Computed values

According to r²SCAN, ordered Mg₀.₂₅Cd₀.₇₅S₀.₅Se₀.₅ (space group R3m) (under biaxial strain of +1% in the (0001) plane) has a wavenumber of the lowest-lying optical phonon at the Brillouin zone centre (negative if imaginary) of 46.65 cm⁻¹. According to HISS, C1 V1 Zr2 (space group P6̄m2) has a DOS within ~0.2 eV of EF of 0.593 states/eV per atom.